{"formula": "C-for-N substitution in amorphous HfO2 and amorphous SiO2 sandwiched between TiN(001) electrodes with 1.7 extra O per nm²", "case": "in the electrode's outer plane at interface 1 (with the amorphous HfO2), at a site bonded to 5 Ti, 8.6×10¹³ per cm²", "xc": "LAK", "remark": "one site in one model", "Bader effective charge of the C atom (negative = electrons gained) [e]": -1.86}